Simulation summary

alpha-Al2O3 in R-3c, chlorine-chlorine pair (ClO–ClO), charge +1, spin 1/2, about C1 symmetry, nucleus: Cl with 3 Al at 2.13 to 2.28 Å, part of the defect, 2.86 Å from the atom with the most spin
functional: DD-PBE0 on HSE06 geometries
remark: this charge is never the stable one
quadrupolar coupling constant CQ of chlorine-35: -17.6 MHz
net spin within the atom's Voronoi cell: 0.000 electrons

4H-SiC in P6_3mc, boron-chlorine pair (BC–ClC), 4H polytype, charge -1, spin 1/2, on the hexagonal site of C and the quasi-cubic site of C, about C1 symmetry, nucleus: Cl with 3 Si at 2.20 to 2.45 Å, part of the defect, 2.45 Å from the atom with the most spin
functional: DFT-HSE06
quadrupolar coupling constant CQ of chlorine-35: 17.4 MHz
EFG asymmetry (Vxx − Vyy)/Vzz: 0.89
net spin within the atom's Voronoi cell: 0.018 electrons
s-orbital spin population in the atom's PAW sphere: 0.004 electrons
integrated p spin density inside the atomic PAW sphere: 0.009 electrons
d-orbital spin population in the atom's PAW sphere: 0.001 electrons